Calculated properties

Compound, Symmetry, Case, Theory, Vacancy-induced change in total magnetic moment [Bohr magnetons]
HgCd2O3, R-3m, neutral Cd vacancy, r2SCAN meta-GGA, 1.94
MgV₃O₇, "Pnma, No. 62", neutral vanadium monovacancy, r²SCAN+U, 3